Calculated properties

- TaNbCN (#25), +1% uniaxial strain along [010]: PET-OMat-S (machine-learned potential) strain energy Es 1.520 meV/atom, uniaxial stress (+ tensile, − compressive) 4.397 GPa
- ZrTiGe2Se8 (#71): DFT (LDA) calculated VBM–CBM gap 0.00 eV
- double perovskite Cs2AgInBr6 (#225): r2SCAN+D3(BJ)+SOC (remark: doubtful) hole effective mass mh* harmonically averaged over directions 0.514 mₑ
- Cs2Cu2TiSe4 (cesium copper titanium selenide) (#132), at 1.5 GPa: DFT (PBEsol) volume strain εV -4.027 %